Computed values

Within r2SCAN meta-GGA, Ta3Al2C in P4132 is found to have an energy liberated by reaction with solid Al of 0.39 eV per Al atom and a first-step mass gain due to Al uptake of 4.4 %.
La2O2Te in I4/mmm was studied in r2SCAN meta-GGA, where its energy liberated by reaction with solid Al equals 0.04 eV per Al atom and its first-step mass gain due to Al uptake equals 32.9 %.
Within r2SCAN meta-GGA, Ta2Si in I4/mcm is found to have an energy liberated by reaction with solid Al of 0.88 eV per Al atom and a first-step mass gain due to Al uptake of 1.4 %.
Sc3MgIn2 in C2/m was studied in r2SCAN meta-GGA (remark: the crystal is unstable), where its energy liberated by reaction with solid Al equals 0.68 eV per Al atom.